Compound; System; Functional; Single-atom (Einstein) wavenumber (stiffest axis, with all other atoms held) [cm-1]; Single-atom (Einstein) wavenumber (middle axis, with all other atoms held) [cm-1]; Single-atom (Einstein) wavenumber (softest axis, with all other atoms held) [cm-1]
alpha-quartz SiO2; complex of a carbon-on-silicon substitution and a hydrogen interstitial defect, charge -1, C1 symmetry, atom: the defect's H, with 1 C as neighbours; r2SCAN; 2872; 1429; 1376